DFT results

r2SCAN+rVV10 run on Mo₂Te₃Se (Pm, No. 6) finished: E_exf = 19.7 meV Å⁻², layer exfoliation energy (ΔE_exf) = 71 meV/atom, exfoliation energy E_exf referenced to a more stable stacking sequence = 20.7 meV Å⁻², N(EF) of the monolayer = 0.21 per eV per atom, monolayer band overlap = 0.23 eV
r2SCAN+rVV10 run on YScC (P3m1, No. 156) finished: E_exf = 115.9 meV Å⁻², layer exfoliation energy (ΔE_exf) = 399 meV/atom, exfoliation energy E_exf referenced to a more stable stacking sequence = 126.3 meV Å⁻², N(EF) of the monolayer = 0.66 per eV per atom, vacuum level shift ΔE_vac across the layer = 0.41 eV
r2SCAN+rVV10 run on Sn₂SeS (P2₁/m, No. 11) finished: E_exf = 32.2 meV Å⁻², layer exfoliation energy (ΔE_exf) = 148 meV/atom, vacuum level shift ΔE_vac across the layer = 0.01 eV
r2SCAN+rVV10 run on AlOCl (Pmmn, No. 59) finished: E_exf = 14.8 meV Å⁻², layer exfoliation energy (ΔE_exf) = 28 meV/atom, ionization potential (IP) of the isolated layer = 8.23 eV, electron affinity (EA) of a single layer = 1.38 eV
r2SCAN+rVV10 run on Sb₂S₃ (R-3m, No. 166) finished: E_exf = 18.0 meV Å⁻², layer exfoliation energy (ΔE_exf) = 47 meV/atom, ionization potential (IP) of the isolated layer = 5.97 eV
r2SCAN+rVV10 run on As₃Se₄ (C2/m, No. 12) finished: E_exf = 19.8 meV Å⁻², layer exfoliation energy (ΔE_exf) = 37 meV/atom, N(EF) of the monolayer = 0.22 per eV per atom, Φ_monolayer = 4.71 eV, monolayer thickness t (top to bottom atomic plane) = 9.46 angstrom
r2SCAN+rVV10 run on ScCl (R-3m) finished: E_exf = 15.0 meV Å⁻², layer exfoliation energy (ΔE_exf) = 39 meV/atom, N(EF) of the monolayer = 0.63 per eV per atom, Φ_monolayer = 4.15 eV, net magnetic moment of the monolayer = 0.85 μB per formula unit
r2SCAN+rVV10 run on BaZrP (P4/nmm, No. 129) finished: E_exf = 35.4 meV Å⁻², layer exfoliation energy (ΔE_exf) = 105 meV/atom, N(EF) of the monolayer = 0.44 per eV per atom, Φ_monolayer = 2.65 eV, net magnetic moment of the monolayer = 0.03 μB per formula unit
r2SCAN+rVV10 run on Nb5S8 (P312) finished: E_exf = 28.8 meV Å⁻², layer exfoliation energy (ΔE_exf) = 21 meV/atom, N(EF) of the monolayer = 0.29 per eV per atom, Φ_monolayer = 6.18 eV, net magnetic moment of the monolayer = 0.36 μB per formula unit
r2SCAN+rVV10 run on TaSe₅ (Cmcm, No. 63) finished: E_exf = 17.6 meV Å⁻², layer exfoliation energy (ΔE_exf) = 65 meV/atom, N(EF) of the monolayer = 0.21 per eV per atom, Φ_monolayer = 4.38 eV, monolayer thickness t (top to bottom atomic plane) = 4.62 angstrom
r2SCAN+rVV10 run on C₅H₃CuIN₃S (P2₁/c, No. 14) finished: E_exf = 18.0 meV Å⁻², layer exfoliation energy (ΔE_exf) = 27 meV/atom, ionization potential (IP) of the isolated layer = 4.84 eV, electron affinity (EA) of a single layer = 3.38 eV
r2SCAN+rVV10 run on LiCrP₂S₆ (C2/c, No. 15) finished: E_exf = 14.8 meV Å⁻², layer exfoliation energy (ΔE_exf) = 52 meV/atom, ionization potential (IP) of the isolated layer = 6.73 eV, electron affinity (EA) of a single layer = 4.22 eV